Q: What does r2SCAN+rVV10 give for a (100)-oriented CoSrSi surface (P4/nmm, no. 129) (t_film = 7.7 Å)?
A: The γ_surf is 1.3 J/m2.

Task: estimate the DFT (r2SCAN) result for Bi2CuRb5 (R-3m, no. 166).
Answer: incompressibility 14 GPa

Q: What does DFT-PBEsol give for a neutral gold-on-chromium antisite defect (Au_Cr) in Au3Cr (I4/mmm, no. 139) (periodic cell with 32 atoms)?
A: The average outward movement of the atoms coordinating the defect site is 0.025 Å and the greatest distance moved by any host atom is 0.043 Å.

Q: What does DFT (r2SCAN) give for a tellurium-on-indium substitution (Te_In) in thortveitite-type In2Si2O7 (1-in-10 replacement) (remark: doubtful: a missing or small moment may come from starting with too little spin, or none)?
A: The substitution energy E_sub is 4.8 eV.

Task: estimate the DFT-PBEsol result for Al6Rh2Co3Pt (Amm2, no. 38).
Answer: volume 12 Å³/atom

Task: estimate the DFT (r2SCAN) result for a neutral missing selenium atom (v_Se) (site 2 of 5) in a sheet of Mo4NbSSe9 (periodic cell with 30 atoms).
Answer: density of states N(E) averaged over approximately EF ± 0.4 eV 0.435 states/eV per atom

Q: What does DFT-PBEsol give for Nb2TiSiGe5 (C2, no. 5)?
A: The density of states N(E) averaged over approximately EF ± 0.4 eV is 0.317 states/eV per atom, the G_Hill is 120.1 GPa, the Young's modulus E in the Hill approximation is 285.9 GPa, the highest Γ-point phonon frequency of the simulation cell is 345.8 1/cm, the ΔH_mix relative to TiNb2Ge6 (C222) and TiNb2Si6 (C222) is 10.22 meV per atom and the VRH Poisson's ratio is 0.190.

Task: estimate the vdW-DF-cx result for a neutral missing nitrogen atom (v_N) in SnY2N (R-3m, no. 166) (periodic cell with 28 atoms).
Answer: density of states N(E) averaged over approximately EF ± 0.4 eV 0.419 states/eV per atom